Computed values

Q: What does r2SCAN+rVV10 give for an F atom (bonded to Si of the surface; one of 3 alike) of reacted SF4 (split into FS (on Si) and 3 × F (on Si)) on bare Si(100), with buckled dimers (p(2×2)) (coverage 0.85 per nm²) (remark: other products may be lower)?
A: The bond length F-Si (to the surface) is 1.61 Å and the height above the adsorbate-free surface's top heavy atom is 1.2 Å.

Task: estimate the rev-vdW-DF2 result for Al(Me-amd)(CH3)2 adsorbed on Rh(111) (Me-amd: N,N'-dimethylacetamidinate) (remark: some starts fell apart, so it may be short-lived).
Answer: shortest bond from adsorbate Al to surface Rh 2.44 Å, shortest bond from adsorbate C to surface Rh 2.18 Å, shortest bond from adsorbate N to surface Rh 2.08 Å, longest Al-C bond length within the adsorbate 2.29 Å, Al-N bond length within the adsorbate 2.03 Å and longest C-N bond length within the adsorbate 1.48 Å

Task: estimate the r2SCAN with HSE06 band edges result for an interstitial silicon atom (Si(i)) in polar orthorhombic HfO2 (Pca21, no. 29) (under the most favourable growth conditions for the dopant, Δμ_Si = 0 eV relative to the elemental phase) (remark: a lower state may be missing; an unsure finite-size correction; not checked against measurements).
Answer: formation energy with Fermi level at valence band top (charge +4) -9.60 eV and formation energy with Fermi level in mid gap 2.57 eV

Q: What does transition-state theory on rev-vdW-DF2//r2SCAN+rVV10 give for the reaction SiHCl3(g) → SiCl3* + H* (dissociative adsorption) at neighbouring atoms of two dimers in one row (bare Ge and bare Ge) on clean Ge(001)-(2×1) (A = 2.56 nm² per surface cell) (remark: r2SCAN+rVV10 missed its lab check on barriers)?
A: The log10 of the rate of crossing the barrier in s⁻¹ (from the gas at 1 Torr, per free site, 300 °C) is 0.4, the log10 of the rate of crossing the barrier in s⁻¹ (from the gas at 1 Torr, per free site, 400 °C) is 0.5, the log10 of the rate of crossing the barrier in s⁻¹ (from the gas at 1 Torr, per free site, 500 °C) is 0.6, the log10 of the rate constant of crossing the barrier in s⁻¹ (from the adsorbed state, 300 °C) is 8.5, the log10 of the rate constant of crossing the barrier in s⁻¹ (from the adsorbed state, 400 °C) is 9.0 and the log10 of the rate constant of crossing the barrier in s⁻¹ (from the adsorbed state, 500 °C) is 9.4.

Q: What does RPBE on rescaled r2SCAN geometries give for an extra O atom in amorphous WSi2 (in one cell, at the highest saddle of the easiest endless path, with nearby atoms Si 1.63, W 2.09, Si 2.14 Å away, without zero-point energy) (remark: not checked against measurements; for H in metallic glasses such barriers are mostly above the measured ones; a learned potential made the glass)?
A: The activation energy of permeation (per atom, from triplet O2 gas) is -0.23 eV and the activation energy of diffusion is 2.13 eV.

Task: estimate the HSE06 result for a vacancy–vacancy defect pair (VO–VO) in theta-Al2O3 (minimum-energy configuration at every charge state) (remark: its two charges lie on unlike sites or axes; not checked against measurements).
Answer: transition level above valence band (+2/0) 3.42 eV, pressure coefficient of the transition level's height above the valence band (+2/0) -17 meV/GPa and pressure coefficient of the transition level's depth below the conduction band (+2/0) 63 meV/GPa

Task: estimate the HSE06+rVV10 on r2SCAN+rVV10 geometries result for single Al adatom on a free-standing pristine GaS monolayer (remark: the same calculation in r2SCAN+rVV10 missed its lab check).
Answer: binding energy (at its deepest site, against the free atom, positive if bound) 0.89 eV and energy relative to the free atom (at the transition state for passing through) 0.35 eV

Q: What does detailed balance with unit sticking on RPBE//rev-vdW-DF2 give for Al(N(CH3)2)2(CH3) adsorbed on Al-terminated Al3Ti(110) (remark: the same calculation in rev-vdW-DF2 missed its lab check on binding energies)?
A: The log10 of the desorption rate constant in s⁻¹ (200 °C) is 9.7, the log10 of the desorption rate constant in s⁻¹ (300 °C) is 11.5 and the log10 of the desorption rate constant in s⁻¹ (400 °C) is 12.8.

Q: What does PBE0-D3(BJ)//ωB97X-D3(BJ) give for the gas-phase DEA reaction e⁻ + SbI → Sb + I⁻ (remark: not checked against measurements)?
A: The thermochemical threshold energy at 0 K is -0.78 eV.

Q: What does scalar-relativistic ωB97M-V give for a neutral O atom interacting with a neutral Ne atom in vacuum (lowest-energy state found, with respect to the isolated atoms) (remark: not checked against measurements)?
A: The interaction energy (1.3 Å apart) is 4.559 eV, the interaction energy (1.4 Å apart) is 3.573 eV, the interaction energy (1.5 Å apart) is 3.013 eV, the interaction energy (1.6 Å apart) is 2.030 eV, the interaction energy (1.8 Å apart) is 0.845 eV and the interaction energy (2 Å apart) is 0.338 eV.

Task: estimate the DD-RSH-CAM result for sodium substituting for aluminum (NaAl) in Al2MgO4 spinel (Fd-3m, no. 227).
Answer: distance from the Na atom to its nearest neighbour, O (charge -2) 2.19 Å and displacement of the Na atom from the lattice site (charge -2) 0.00 Å

Task: estimate the ωB97X-D3(BJ) result for gaseous SiH2F2⁺ (doublet, cation of: difluorosilane).
Answer: H-Si-H angle 93 degrees

Task: estimate the detailed balance with unit sticking on optB88-vdW//rev-vdW-DF2 result for SiH3F/Mo(111) (remark: the same calculation in rev-vdW-DF2 missed its lab check on binding energies; some starts fell apart, so it may be short-lived).
Answer: log10 of the desorption rate constant in s⁻¹ (200 °C) 1.1, log10 of the desorption rate constant in s⁻¹ (300 °C) 3.7 and log10 of the desorption rate constant in s⁻¹ (400 °C) 5.5

Q: What does r2SCAN+rVV10 give for a slab model of the orthorhombic Pca21 Hf0.5Zr0.5O2 (011) surface (free-standing, 8 cation layers) (polarization along the c axis, alternating Hf/Zr layers, per 37 Å² surface cell: 1 adsorbed H2O per side, 1 H⁺ moved from the positive to the negative side) (remark: not checked against measurements; rough, as the bare film leaves this phase)?
A: The energy change from the bare film (per cell, taking up H2O, negative if favorable) is -3.065 eV.

Task: estimate the B3LYP-D4/C-PCM result for the first intermediate in the aqueous cleavage of the Si-O bond of Si(OH)3-OAl(OH)2(H2O) (a cluster model of a silicate of Al) by HF with H3O⁺ (3 further explicit waters, etchant at 1 mol/L, its parts already together, associative path; at this point: adduct).
Answer: Si-O distance (bond to the leaving group) 1.632 Å, Si-F distance (new bond) 1.846 Å and angle between the new bond and the bond to the leaving group 90 degrees

Task: estimate the r²SCAN result for a twin boundary on the (33-61) plane of WC-type MoP (remark: not checked against measurements).
Answer: grain boundary energy 1.977 J/m² and excess volume per area 0.30 Å

Q: What does RPBE on rescaled r2SCAN geometries give for O bound to the Nb vacancy in Al3Nb (I4/mmm, no. 139) (remark: not checked against measurements)?
A: The log10 of the vacancies per host atom needed to trap half of the O (100 °C) is -25.6, the log10 of the vacancies per host atom needed to trap half of the O (400 °C) is -14.4 and the log10 of the vacancies per host atom needed to trap half of the O (800 °C) is -9.3.

Task: estimate the RPBE//rev-vdW-DF2 result for the reaction HCl* + O* → OH* + Cl* on Ru/Si-terminated CsCl-type RuSi(110).
Answer: activation barrier from the separately adsorbed reactants 0.09 eV

Q: What does ωB97X-D3(BJ) give for the gas-phase reaction CoCp(CO)2 + Si(CH3)(OSiH3)3 → Co(CH3)(CO)2 + Si(OSiH3)3(cyclo[CHCHCHCHCH]) (second reactant: a molecular model of a methyl; surface modeled: a low-k organosilicate)?
A: The reaction entropy at 298 K and 1 bar is 43.7 J/(mol K) and the zero-point contribution to the reaction enthalpy is -13.6 kJ/mol.

Task: estimate the r²SCAN result for O at the asymmetric 35.4° grain boundary (1 -4 1)/(-11 -4 5) (Σ27) in fcc Cu (lowest-energy solute arrangement identified, 4.92 per nm²) (remark: not checked against measurements; the solute changed the boundary's structure; a lower structure may exist).
Answer: segregation energy from its most stable site in bulk Cu (negative if bound) (mean per solute atom) -1.38 eV

Task: estimate the B2GP-PLYP-D3(BJ)//ωB97X-D3(BJ) result for the gas-phase dissociative electron attachment e⁻ + InEt → In⁻ + C2H5 (remark: not checked against measurements; an atom's spin-orbit lowering may be too small).
Answer: thermochemical threshold energy at 0 K 1.70 eV

Q: What does PBEsol ΔSCF on r2SCAN+rVV10 geometries give for a C atom (in C10H9ClHf; bonded to H, 2 C and Hf, and to W of the surface; one of 2 alike) of reacted HfCp2Cl2 (split into C10H9ClHf (on W), H (on W) and Cl (on W)) on bare W(110) (coverage 0.88 per nm²) (remark: not checked against measurements; other products may be lower)?
A: The core-level C 1s binding-energy shift (relative to C bonded to H, 2 C and Hf in gaseous HfCp2Cl2, after adding the adsorbate-free surface's work function) is -0.86 eV.

Task: estimate the HSE06-D3(BJ)//r2SCAN+rVV10 result for a neutral Sb atom on Si's site in clean Si(001)-2×1 (2.36 nm² cell) (remark: r2SCAN+rVV10 missed its lab check; its electronic state is in doubt).
Answer: segregation energy from the ninth atomic layer to the top atomic layer (negative if favourable) -1.58 eV, segregation energy from the ninth atomic layer to the second atomic layer (negative if favourable) -0.43 eV, segregation energy from the ninth atomic layer to the third atomic layer (between the dimer rows) (negative if favourable) -0.33 eV, segregation energy from the ninth atomic layer to the third atomic layer (under a dimer row) (negative if favourable) -0.11 eV, segregation energy from the ninth atomic layer to the fourth atomic layer (between the dimer rows) (negative if favourable) -0.31 eV and segregation energy from the ninth atomic layer to the fourth atomic layer (under a dimer row) (negative if favourable) -0.22 eV

Q: What does HSE06 on r2SCAN+rVV10 geometries give for wurtzite-structure AlN with 12.5% of its cation sites occupied by Sc (zero stress, one Al42Sc6N48 SQS supercell, best unconstrained minimum-energy path found for switching 48 f.u.) (remark: not checked against measurements)?
A: The switching barrier is 76.5 meV per formula unit.